DFT results

## Sc3MnAl3Si2 (P31m), Ge substituting for Si, 1 in 6
DFT-PBEsol results
remark: not the ground state
electronic density of states near the Fermi level (within about 0.4 eV): 0.528 states/eV per atom
spin polarisation in the vicinity of the Fermi level: -45.83 %
net spin magnetization integrated over the cell: 4.001 μ_B
maximum spin magnetic moment on a single atom: 1.606 μ_B

## MgB (R-3m), (11-20) surface, 7.8 Å film
hybrid DFT (HSE06) results
electronic density of states near the Fermi level (within about 0.2 eV): 0.233 states/eV per atom